DFT results

At the HSE06 with independent particles level, Mg2PdO4 in Cmmm (wavelength: 193) shows an optical absorption coefficient at 193 nm (HSE06 bands) of 95.69 per μm, a HSE06 high-frequency dielectric constant in the independent-particle approximation of 4.67 and an Abbe number from the HSE06 band structure of 14.8.
At the Boltzmann equation in PET-MAD, on a structure that the potential relaxed and DFT didn't level, Ti2Co2SnSe in P-4m2 (temperature: 300) shows a coherence fraction κC/κL at room temperature (MLIP, BTE) of 1.02 %, a relative weight of the four-phonon channel in the scattering of phonons that carry heat, from MLIP-based Boltzmann transport at room temperature of 4.4 %, a κ-weighted median phonon MFP (MLIP, BTE, 300 K) of 39.5 nm, an aa component of the lattice thermal conductivity tensor at room temperature (phonon Boltzmann equation, ML interatomic potential) of 13.81 W/m·K, a lattice thermal conductivity κb at room temperature from BTE calculations with an ML potential of 13.81 W/m·K and a κL along c at room temperature (MLIP-BTE) of 11.80 W/m·K.
At the HSE06 with spin-orbit coupling where it matters, at 300 K level, monoclinic ZnAl2SnN4 in Pc, no. 7 shows a m*_DOS,h (HSE06) of 3.20 m₀.
According to HSE06, on the structure from r2SCAN+U, of the electrons alone, at long wavelengths, monoclinic Y2AlMoO6 in P21/c, no. 14 has a RI of 2.068 and an optical anisotropy Δn of 0.039.
At the HSE06 hybrid DFT level, rhombohedral LaZnON in R3m, no. 160 shows a formation energy of -1.5 eV atom⁻¹.
At the r2SCAN meta-GGA level, tetragonal Sr2Pt7AlAs3 in I-4m2, no. 119 shows a magnetic moment of 0.0 Bohr magnetons per atom.
According to r2SCAN+rVV10, orthorhombic KAuS in Pnma, no. 62 has a bulk modulus of 14 GPa.
According to r2SCAN+rVV10, an orthorhombic MgMnS2(001) slab in Pmn21, no. 31 has a surface formation energy of 0.5 J/m².
At the r2SCAN meta-GGA level, rhombohedral Mn3Co4As4 in R3m, no. 160 shows a D_calc of 7.02 g/cm³, an E_hull (compound itself excluded from the hull) of 171 meV atom⁻¹, a crystal binding energy relative to isolated atoms of 3.78 eV atom⁻¹ and a DOS at EF of 0.34 per eV per atom.
At the HSE06 hybrid DFT level, orthorhombic K10Zn4Ge4Se3S14 in Imm2, no. 44 shows a calculated electronic band gap of 3.0 eV.
At the Boltzmann equation in r2SCAN level, tetragonal manganese germanium nitride in I-42d, no. 122 (temperature: 300) (remark: without scattering by spins) shows an average κL (r2SCAN, 300 K) of 54.5 W/m·K, a lattice contribution to the thermal conductivity along the least conducting axis at room temperature, calculated by solving the BTE with the r²SCAN functional of 49.25 W/m·K and a ratio of maximum to minimum directional lattice thermal conductivity at room temperature from the Boltzmann transport equation with the r2SCAN functional of 1.32.
According to r2SCAN meta-GGA, Y5Si3 in P63/mcm has a bulk modulus of 75 GPa.
According to r2SCAN+rVV10, monoclinic ordered RbSn0.5Si0.5Te2 in P21/c, no. 14 has a shear modulus μ of 7 GPa and an E-modulus of 18 GPa.
At the r2SCAN with the coupling to phonons level, cubic Li2CuSi in F-43m, no. 216 (spin-orbit: if heavy) shows a r2SCAN electronic specific heat coefficient γ, including any spin-orbit correction of 3.11 mJ/(mol K²).
According to r2SCAN+rVV10, cobaltite (cobalt sulfarsenide) has a formation energy of -0.5 eV atom⁻¹.
According to r2SCAN meta-GGA, tetragonal Co4Ni4Pd in I4/mmm, no. 139 has a max. atomic moment of 2.02 Bohr magnetons, a μ_0M_s of 1.23 T, a magnitude of the spin polarisation of the Fermi-level density of states of 70 % and an energy by which FM order is favored over the best competing order of 103 meV per magnetic atom.
At the harmonic phonons (r2SCAN+U, with PBEsol+U's Born charges) level, rhombohedral NiSn(BO3)2 in R-3, no. 148 (element: Sn) shows a lowest q = 0 optical phonon wavenumber at the r2SCAN+U level (negative for an unstable mode) of 205 cm⁻¹, an ω_max(Γ) (r2SCAN+U, no LO-TO splitting) of 1248 cm⁻¹, a lowest vibrational frequency among modes that double the unit cell (r2SCAN with Hubbard U, negative for an unstable mode) of 105 cm⁻¹, a r2SCAN+U most negative phonon frequency (0 if no imaginary modes) of 0 cm⁻¹, a maximum phonon frequency (r2SCAN+U) of 1389 cm⁻¹ and an average vibrational frequency from r2SCAN with a Hubbard U correction of 547 cm⁻¹.
According to DFT (PBEsol), trigonal TiV2C3 in P-3m1, no. 164 has a calculated electronic band gap of 0.0 eV.
In the lab, GaAs (F-43m) shows a formation enthalpy of -71 kJ/mol (298 K). According to r2SCAN+rVV10, wurtzite gallium arsenide in P63mc, no. 186 has a formation energy of -0.4 eV atom⁻¹.
At the r2SCAN+U, with HSE06's ε∞ level, triclinic MgNiP2O7 in P1, no. 1 shows a highest longitudinal piezoelectric g constant of 104.4 mV m/N and a maximum electromechanical coupling coefficient k_t² of 5.1 %.
According to r2SCAN meta-GGA, the (130) surface of Y3Se2S in Immm has a work function of 2.6 eV.
At the r2SCAN meta-GGA level, tetragonal SrLaTiN3 in P4/nmm, no. 129 shows a D_calc of 5.49 g/cm³, an E_hull (compound itself excluded from the hull) of 28 meV atom⁻¹ and a crystal binding energy relative to isolated atoms of 5.70 eV atom⁻¹.
At the r2SCAN+U level, an orthorhombic TlFeO3(100) slab in Pnma, no. 62 shows a surface formation energy of 1.1 J/m².
According to r2SCAN meta-GGA, rhombohedral LiGaTi2O6 in R3, no. 146 has a bulk modulus of 164 GPa.
According to r2SCAN+rVV10, the (3-1-21) surface of Sr4Ga8Ge15 in R3 (remark: may be polar) has a surface formation energy of 1.0 J/m².
At the r2SCAN meta-GGA level, the (212) surface of WTc3 in P42/mmc shows a surface formation energy of 3.0 J/m².
At the HSE06 hybrid DFT level, (NH4)3Pb3BiTe4F4 in P3m1 shows a calculated minimum direct band gap of 1.10 eV.
According to DFT (r2SCAN), tetragonal CdFe2F6 in P42/mnm, no. 136 (start: r²SCAN) has a band gap of the r2SCAN starting point for G0W0 of 0.63 eV.
According to r2SCAN meta-GGA, LiScPtSi in F-43m has a bulk modulus of 133 GPa.
According to r2SCAN meta-GGA, a hexagonal MoSi(11-22) slab in P-6m2, no. 187 has a surface formation energy of 2.4 J/m².
At the r2SCAN meta-GGA level, L12 CrNi3 in Pm-3m, no. 221 shows a r2SCAN full-QHA average linear CTE at room temperature of 12.2 10⁻⁶/K, a proportion of the positive part of the thermal expansion coefficient α at room temperature cancelled by phonons with Grüneisen parameter γ < 0, from the r2SCAN functional of 0.00 % and an E·⟨αL⟩² (⟨αL⟩ from r2SCAN at room temperature) of 31.4 J/(m³ K²).
According to r2SCAN meta-GGA, tetragonal ScMn2Ge2 in I4/mmm, no. 139 has a max. atomic moment of 3.31 Bohr magnetons, a μ_0M_s of 0.00 T, a magnitude of the spin polarisation of the Fermi-level density of states of 0.00 % and an energy by which FM order is favored over the best competing order of -36 meV per magnetic atom.